ScInN2 [P3m1], +3.6% biaxial strain in the (0001) plane, other dimensions held by PBEsol → calculated electronic band gap 0.98 eV
anti-Ruddlesden–Popper Ba4As2O [I4/mmm, tetragonal], biaxially strained by +0.8% in the (100) plane by PBEsol+D3 → calculated electronic band gap 0.74 eV
rhombohedral Li8HfO6 [R-3, rhombohedral] by HSEsol → calculated electronic band gap 7.11 eV
wurtzite AlN [P6_3mc, hexagonal] by LDA → calculated electronic band gap 4.21 eV; vs observed: band gap = 6.28 eV
cubic SnO2 [Fd-3m, cubic] by LAK → calculated electronic band gap 2.49 eV; vs observed: SnO2 (tetragonal, P42/mnm): band gap = 3.6 eV
alpha-SnO [P4/nmm, tetragonal] by rev-vdW-DF2 → calculated electronic band gap 0.22 eV; vs observed: band gap = 0.7 eV
trigonal InGaPSb [P3m1, trigonal], biaxially strained by +2.4% in the (0001) plane by LDA → calculated electronic band gap 0.00 eV
rhombohedral CdCO3 [R-3c, rhombohedral], cell parameters taken from MnCO3 by PBE → calculated electronic band gap 3.45 eV
hexagonal KO [P-62m, hexagonal] by WC → calculated electronic band gap 2.31 eV
Pb2C [Imm2], at 4 GPa by PBEsol → calculated electronic band gap 0.00 eV
SnCaHf2O6 [Pmm2], at 6 GPa by RPBE → calculated electronic band gap 2.83 eV
As2O3 [P-3m1] by PBE → calculated electronic band gap 0.82 eV; vs observed: As2O3 (monoclinic, P21/c): band gap = 4.0 eV
cubic perovskite YAlO3 by PBEsol → calculated electronic band gap 2.81 eV
tetragonal Au2CuSn [P4mm, tetragonal] by LDA → calculated electronic band gap 0.00 eV
Hf3WGe3Si5 [P2] by r2SCAN+rVV10 → calculated electronic band gap 0.00 eV
Cu2S [R-3m] by GW (G0W0 from PBE) → calculated electronic band gap 0.58 eV; vs observed: Cu2S (phase not stated): band gap = 1.2 eV
cubic SrHfO3 by r²SCAN → calculated electronic band gap 4.38 eV; vs observed: band gap = 6.1 eV (cubic perovskite)
willemite-II Si3N4 [I-43d], +2.4% uniaxial strain along [001], other dimensions held by HSE06@PBE → calculated electronic band gap 5.40 eV; vs observed: unstrained Si3N4 (amorphous): band gap = 5.0 eV (approximate value)
VMoO5 [I4mm], on the lattice of HfMoO5 by WC → calculated electronic band gap 0.00 eV; vs observed: unstrained VMoO5 (P4/n): optical gap = 0.9 eV (direct allowed extrapolation, lower of two edges, photoacoustic spectroscopy)
trigonal LaTiO3 [P3m1, trigonal] by HSEsol → calculated electronic band gap 0.00 eV; vs observed: LaTiO3 (perovskite): band gap = 0.2 eV (Mott insulator)
orthorhombic K2LiVS4 [Fddd, orthorhombic], biaxially strained by -2% in the (001) plane by PBEsol+U → calculated electronic band gap 1.69 eV
orthorhombic SrH2 by PBE0@PBE → calculated electronic band gap 4.81 eV
trigonal InBN2 [P3m1, trigonal] by PBE0 → calculated electronic band gap 2.58 eV
tetragonal Cr2HF [P-4m2, tetragonal] by PBEsol (remark: not the ground state) → calculated electronic band gap 0.00 eV